DFT results

At the r2SCAN+U level, MgZnMnSiO$_6$ (#64) shows a mean Bader atomic volume of magnesium of 4.4 Å3, a mean Bader atomic volume of zinc of 10.2 Å3, a mean Bader atomic volume of manganese of 7.2 Å3, a mean Bader atomic volume of silicon of 2.9 Å3 and a mean Bader atomic volume of oxygen of 13.6 Å3.